First-principles data

DFT (PBE) predicts that the (11-20) surface plane of CdHgS2 in P3m1 (film 6.3 angstroms in thickness) has a valence band maximum below the vacuum level of 6.0 eV.
RPBE predicts that the (11-20) surface of In3AlP4 in P3m1 (10.2 Å film) has a valence band maximum below the vacuum level of 5.2 eV.
HSE06@PBE predicts that the (100) surface of Ba2CaB2O6 in C2/m (8.4 Å film) has a valence band maximum below the vacuum level of 5.3 eV.
r2SCAN+D3(BJ) gives a free-standing 2D crystal of HfZr2TiSe8 in P2/m (1-layer-thick film) a valence band maximum below the vacuum level of 5.8 eV.
HSE06 hybrid DFT gives the (110) surface plane of InN in F-43m (film 14.3 angstroms in thickness) a valence band maximum below the vacuum level of 5.8 eV.
Experiment gives ZnS (phase not stated) an ionisation energy of 7.5 eV (photothreshold). PBE+D3(BJ) predicts that the (11-20) surface plane of wurtzite ZnS in P6_3mc (film 3.8 angstroms in thickness) has a valence band maximum below the vacuum level of 6.3 eV.
HSE06@PBE gives the (11-20) surface plane of GaAlP2 in P3m1 (film 9.6 angstroms in thickness) a valence band maximum below the vacuum level of 6.1 eV.
DFT (PBEsol) gives the (100) surface plane of Cu3In2AlO6 in C2/m (film 14.1 angstroms in thickness) a valence band maximum below the vacuum level of 5.7 eV.
SCAN gives a free-standing 2D crystal of In5GaTe5Se a valence band maximum below the vacuum level of 5.7 eV.
HSE06@PBE predicts that the (010) surface plane of MgZnO2 in Pmc2_1 (film 11.2 angstroms in thickness) has a valence band maximum below the vacuum level of 6.7 eV.
rev-vdW-DF2 predicts that a free-standing 2D crystal of In2BrI in Amm2 (2L) (remark: doubtful) has a valence band maximum below the vacuum level of 4.8 eV.
HSE06 hybrid DFT predicts that the (11-20) surface of Ga2Al3Sb5 in Cm (8.7 Å film) has a valence band maximum below the vacuum level of 5.1 eV.
rev-vdW-DF2 predicts that a free-standing 2D crystal of Hf2SSe2Te (remark: doubtful) has a valence band maximum below the vacuum level of 5.0 eV.
DFT (PBE) gives the (10-10) surface plane of hexagonal diamond (C) (hydrogen-terminated film, 17.4 Å thick) a valence band maximum below the vacuum level of 2.9 eV.
DFT (PBE) gives the (100) surface plane of polar orthorhombic ZrO2 (film 10.6 angstroms in thickness) a valence band maximum below the vacuum level of 7.1 eV.
DFT (PBEsol) gives the (11-20) surface plane of Sn2SeTe in R-3m (film 8.7 angstroms in thickness) a valence band maximum below the vacuum level of 4.5 eV.
DFT (PBEsol) gives the (110) surface plane of TiSnS4 in Imma (film 7.5 angstroms in thickness) a valence band maximum below the vacuum level of 6.1 eV.
DFT-LDA gives a free-standing 2D crystal of BiI3 a valence band maximum below the vacuum level of 6.4 eV.
HSE06@PBE predicts that the (010) surface plane of Au2S3 in Fdd2 (film 10.8 angstroms in thickness) (remark: doubtful: the step to a band edge, which was taken from another method's bands, may not hold here) has a valence band maximum below the vacuum level of 5.8 eV.
DFT (PBE) predicts that the (010) surface of Na2PtO2 in Immm (9.3 Å film) has a valence band maximum below the vacuum level of 2.8 eV.
DFT (PBEsol) gives the (010) surface plane of SrCaSi in Pnma (film 7.3 angstroms in thickness) a valence band maximum below the vacuum level of 3.0 eV.
HSE06@PBE predicts that C substituting for N in a sheet of BN (25% C-doped) has a valence band maximum below the vacuum level of 6.2 eV.
DFT (PBEsol) gives the (10-10) surface plane of K2Sb2HfS6 in P-3 (film 5.9 angstroms in thickness) a valence band maximum below the vacuum level of 4.5 eV.
HSE06 hybrid DFT predicts that the (110) surface plane of chalcopyrite CuGaSe2 (film 8.0 angstroms in thickness) has a valence band maximum below the vacuum level of 5.9 eV.
In the lab, CsBr (Pm-3m) shows an ionisation energy of 7.29 eV (photoelectric threshold). DFT (PBEsol) gives the (110) surface plane of CsCl-type CsBr in Pm-3m (film 15.0 angstroms in thickness) a valence band maximum below the vacuum level of 5.2 eV.
Experiment gives the (110) surface of GaAs (F-43m) an ionisation energy of 5.47 eV ((110) face, 300 K, photoelectric threshold). DFT (PBE) predicts that the (110) surface plane of zinc-blende GaAs in F-43m (film 10.2 angstroms in thickness) has a valence band maximum below the vacuum level of 4.9 eV.
DFT-LDA gives the (11-20) surface plane of Al2O3 in R-3 (film 9.6 angstroms in thickness) a valence band maximum below the vacuum level of 7.7 eV.
WC predicts that the (11-20) surface plane of CaBe2As2 in P-3m1 (film 7.7 angstroms in thickness) has a valence band maximum below the vacuum level of 4.1 eV.
Experiment gives TiO2 (anatase, I41/amd) an ionisation energy of 7.3 eV (valence band maximum relative to vacuum). DFT (PBEsol) gives the (10-11) surface plane of TiO2 in P3_121 (film 3.9 angstroms in thickness) a valence band maximum below the vacuum level of 7.5 eV.
DFT (PBEsol) predicts that the (010) surface plane of Cu2InAlO4 in C2/m (film 4.6 angstroms in thickness) has a valence band maximum below the vacuum level of 4.7 eV.
DFT-LDA predicts that the (100) surface plane of Al2BN3 in Cmc2_1 (film 8.9 angstroms in thickness) has a valence band maximum below the vacuum level of 5.2 eV.
DFT (PBEsol) predicts that the (100) surface of NaScZn4N4 in P2/m (11.5 Å film) has a valence band maximum below the vacuum level of 3.7 eV.